DFT results

* Ge7Si25 in P1: DFT-r2SCAN cell volume per atom 21 Å³/atom